compound & symmetry & functional & mean density of states in a window of roughly ±0.2 eV centred on E_F [states/eV per atom] & average Fermi velocity [10⁵ m/s] \\
\hline
AlCuPt₂ & P4/mmm, #123 & LDA (VWN) & 0.190 & 6.254 \\